1. clean GaAs (110) facet, reaction AsH3(g) → AsH2* + H* (dissociative adsorption; AsH2 goes to the In atom and H to the As atom) at two bonded surface atoms (bare In and bare As), periodic surface cell, 1.35 nm²: transition-state theory on RPBE//r²SCAN+rVV10 (remark: r2SCAN+rVV10 missed its lab check on barriers) log10(rate/s⁻¹) per free site from the gas at 1 Torr, 400 °C -6.4, log10(rate/s⁻¹) per free site from the gas at 1 Torr, 550 °C -4.7, log10(rate/s⁻¹) per free site from the gas at 1 Torr, 700 °C -3.5
2. nitrogen outdiffusion at silicon-terminated tetragonal WSi2(112), least tightly bound of 4 adsorbed N per cell (4.8 per nm²), returning to its most stable surface site from its most stable site up to 2.15 Å below, with the others kept on the surface: BEEF-vdW on rescaled rev-vdW-DF2 geometries (remark: not checked against measurements; the saddle leads to a state with a displaced host atom) overall classical barrier height (ZPE excluded) 0.15 eV
3. cubic boron nitride, complex of C on the B site and C on the B site, charge -1, spin 1/2, about C1 symmetry, nucleus: C with 1 C at 1.45 Å and 3 N at 1.47 to 1.49 Å, part of the defect, 1.45 Å from the atom with the most spin: PBEsol on HSE06 geometries (remark: this charge is never the stable one) A_iso(¹³C) -11.9 MHz, anisotropic ¹³C HFC A_aniso (A∥ = A_iso + 2A_aniso) -2.84 MHz, net unpaired spin inside the atomic Voronoi polyhedron 0.018 electrons
4. MgO (magnesium oxide), complex of Ga on the Mg site and a Mg-site vacancy, charge 0, spin 1/2, about Cs symmetry, nucleus: Ga with 6 O at 1.95 to 2.13 Å, part of the defect, 4.6 Å from the atom with the most spin: DD-PBE0 on HSE06 geometries (remark: HSE06, which gave the structure, may spread the hole too far) nuclear quadrupole coupling constant (NQCC) of gallium-69 -8.72 MHz, net unpaired spin inside the atomic Voronoi polyhedron 0.000 electrons
5. β-silicon nitride (space group P63/m, hexagonal), complex of Hf on the Si site and O on the N site, charge -3, on the N site with 3 Si at 1.73 to 1.74 Å, atom: Hf with 1 O at 1.99 Å and 3 N at 2.08 to 2.22 Å, part of the defect: r²SCAN ΔSCF (remark: such values missed their lab check, which had only other elements; the frozen core may make Hf's shifts 10 to 20% too large) Hf 4f BE shift referenced to the hafnium-on-silicon defect with charge 0 -2.15 eV, initial-state component of the Hf 4f XPS chemical shift, referenced to hafnium substituting for silicon in the 0 charge state -1.99 eV, final-state relaxation contribution to the Hf 4f BE shift (reference: Hf on the Si sublattice at charge 0) -0.16 eV
6. α-quartz germanium dioxide, K interstitial defect, chemical potentials referenced to the elemental phases: rev-vdW-DF2 with HSE06 band edges (remark: a lower state may be missing; not checked against measurements) defect formation enthalpy with the Fermi energy at midgap -1.80 eV, stable charge state q at midgap EF 1 e
7. Ga interstitial near the amorphous HfO2/amorphous In3GaZn2O8 interface, 3.5 Å into the amorphous HfO2 from interface 1, bonded to 5 O at charge +3, bonded to 1 Hf + 3 O at charge +1: DFT-HSE06 (remark: one site in one model; not converged with the cell's size; this method missed its lab check) effective correlation energy U_eff at charge state +2 -1.12 eV
8. polar orthorhombic (Pca21) ZrO2 with Sc on 3.12% of the cation sites and V on 3.12% of the cation sites, stress-free, one quasi-random Zr30ScVO64 cell, uniform polarization reversal through the tetragonal structure: r²SCAN+rVV10 (remark: this method missed its lab check; probably an upper bound; real films switch at far lower fields) intrinsic switching field from the maximum slope of the energy path, forward 8.7 MV/cm, intrinsic switching field from the maximum slope of the energy path, backward 8.6 MV/cm
9. amorphous Ga-Zn oxide (Ga:Zn = 1:1), Ga atom (bonded to 4 O; 3.41 Å from the defect) at an O vacancy holding two H (charge 0; as two H on metals; the missing O was bonded to 2 Ga and 1 Zn; nearest metals Ga at 1.8 Å, Ga at 1.9 Å, Zn at 2.4 Å, Zn at 2.6 Å and Ga at 3.4 Å): DFT-r2SCAN (remark: such values missed their lab check; a learned potential made the glass; includes a lasting rearrangement of the glass) C_Q(⁷¹Ga) 23.4 MHz, electric-field-gradient (EFG) asymmetry η 0.53
10. amorphous phase of In-Ga-Zn-O with 3:2:1 cation stoichiometry, O atom (bonded to 2 In and 2 Ga; 3.22 Å from the defect) at an O vacancy holding two H (charge 0; as two H on metals; the missing O was bonded to 1 In and 2 Ga; nearest metals Ga at 2.1 Å, In at 2.1 Å, Ga at 2.4 Å, Ga at 3.2 Å and In at 3.7 Å): DFT-r2SCAN (remark: such values missed their lab check; a learned potential made the glass) ¹⁷O NMR quadrupolar coupling parameter C_Q 3.52 MHz, electric-field-gradient (EFG) asymmetry η 0.66
11. GaP (gallium phosphide), Cd on the Ga site: DFT-r2SCAN Bader charge of the Cd atom in charge state 0 0.58 e, Bader charge of the Cd atom in charge state -1 0.57 e
12. HfZrO4 (space group Pc), S on O's site, on the O site with 2 Hf + 2 Zr neighbours at a mean 2.19 Å, net spin 0 μB at charge +6 and 1 μB at charge +5: DD-r²SCAN (remark: it has rearranged away from the named sites; one charge is never the lowest (negative U); an unsure charge correction; a lower structure may be missing; such values missed their lab check) free-to-bound emission linewidth at 0 K (electron capture in charge state +6) 0.43 eV
13. clean monoclinic ZrO2(-111) slab, Cl atom (bonded to Si, and to Zr of the surface; Cl-Si 2.15 Å, Cl-surface Zr 2.81 Å) of intact adsorbed SiHCl3, adsorbed at a surface density of 0.75 × 10¹⁴ per cm²: HSE06 ΔSCF on r²SCAN+rVV10 geometries (remark: its lab check passed, but had no case like this; at best metastable, as a reacted form is lower) Cl 2p3/2 core ionization energy (relative to the vacuum level of the surface with no adsorbate, calibrated using one experimental peak) 205.00 eV
14. hydroxylated monoclinic HfO2(-111), with 2.3 terminal OH and 2.3 bridging OH per nm², C atom (bonded to H, 2 C and Hf; one of 10 alike) of intact adsorbed HfCp2Me2, coverage 0.76 per nm²: r²SCAN ΔSCF on r²SCAN+rVV10 geometries (remark: its lab check passed, but had no case like this) C 1s core ionization energy (relative to the vacuum level of the surface with no adsorbate, calibrated using one experimental peak) 290.05 eV
15. amorphous phase of In-Ga-Zn-O with 2:1:3 cation stoichiometry, O atom (bonded to 1 In and 3 Zn at 1.92 to 2.20 Å), pristine, quenched model 4: r²SCAN with semicore states (remark: such values missed their lab check; a learned potential made the glass) ¹⁷O NMR quadrupolar coupling parameter C_Q 1.77 MHz
16. a-In-Zn-O (cation ratio In:Zn = 1:2), H atom (neighbours Zn at 1.68 Å (which has 3 O), In at 1.86 Å (4 O); nearest O at 2.72 and 2.79 Å) at an O vacancy holding two H (charge 0; as two H on metals; the missing O was bonded to 2 In and 1 Zn; nearest metals Zn at 1.8 Å, In at 1.9 Å, In at 2.4 Å, In at 3.1 Å and Zn at 3.6 Å): HSE06 on r²SCAN geometries (remark: such values missed their lab check, which had only other elements; a learned potential made the glass) ²H quadrupole coupling C_Q (eQV_zz/h) 0.052 MHz, electric-field-gradient (EFG) asymmetry η 0.77